Simulation summary

1. Sn2Sb2Te5 [P-3m1]: r2SCAN+rVV10 NN Sn–Te separation 2.96 Å, NN Sb–Te separation 3.02 Å
2. AgTiSc [P4/nmm, No. 129]: r2SCAN meta-GGA highest spin moment in any atom-centred sphere 0.80 Bohr magnetons
3. In₄Ca₉N [I4/m, No. 87]: r2SCAN meta-GGA average Bader charge of Ca 1.28 e, average Bader charge of In -2.36 e, average Bader charge of N -2.06 e
4. C14H15BrN2O4 [P21]: r2SCAN+rVV10 conduction-band effective mass 2.70 m₀
5. Rb4P2O7 [P63/mmc]: r2SCAN meta-GGA conduction-band effective mass 0.57 m₀
6. Tl3Er2TmS6 [C2/m]: r2SCAN+rVV10 (remark: 4f levels left out) calculated minimum direct band gap 2.15 eV, calculated band gap including spin-orbit coupling 1.45 eV, calculated lowest direct bandgap including spin-orbit interaction 1.91 eV
7. Ni₂NbTeSe₂ [P2₁/m, No. 11]: r2SCAN+rVV10 n(Ni 3d) per atom summed over filled states 8.8, mean energy of the filled nickel 3d states measured from the Fermi level -1.87 eV, n(Nb 4d) per atom summed over filled states 4.3, mean energy of the filled niobium 4d states measured from the Fermi level -2.94 eV, n(Te 5s) per atom summed over filled states 1.8, mean energy of the filled tellurium 5s states measured from the Fermi level -11.56 eV
8. AlZn₃Y [I4mm, No. 107]: r2SCAN meta-GGA unscreened plasma energy of the conduction electrons 6.15 eV, lowest bare plasma energy over all polarisations 5.87 eV, ħω of the lowest plasmon 13.21 eV, solar absorptivity of the opaque material 39 %, daylight transmittance of a 10 nm film 27 %, energy width ΔE of the hyperbolic window 0.00 eV
9. PaCaTl₂S₄ [P2/m, No. 10]: r2SCAN+rVV10 n(Tl 6s) per atom summed over filled states 1.9, mean energy of the filled thallium 6s states measured from the Fermi level -5.96 eV, n(Tl 6p) per atom summed over filled states 0.9, n(Pa 6d) per atom summed over filled states 2.5, n(Pa 5f) per atom summed over filled states 1.7, mean energy of the filled protactinium 5f states measured from the Fermi level -2.04 eV
10. CuHf₂As₄ [P4̄m2, No. 115]: r2SCAN meta-GGA NN Cu–As separation 2.40 Å, shortest As–As bond length 2.64 Å, NN Hf–As separation 2.81 Å
11. KNa2ZrF8 [P2/m]: r2SCAN meta-GGA net spin moment 0.00 μB/atom
12. Ta₂FeS₅ [Cmcm, No. 63]: r2SCAN+rVV10 density of states at the Fermi level with spin-orbit coupling 0.11 per eV per atom, E_coh with spin-orbit coupling 5.50 eV/atom